Simulation summary

We ran harmonic transition-state theory on optB88-vdW//rev-vdW-DF2 on the reaction chd* → cyclo[CH2CHCHCHCHCH]* + H* on Mo(110) precovered with 2.3 (Cp) per nm² (1.75 nm² cell, chd: 1,3-cyclohexadiene) (remark: the same calculation in rev-vdW-DF2 missed its lab check on clean surfaces' barriers; any barrier to entering the layer is left out; may be too fast, as any rise to the separated fragments isn't counted) and found that its log10 of the reactive sticking probability at 300 °C, assuming no blocking by the layer is 0.0.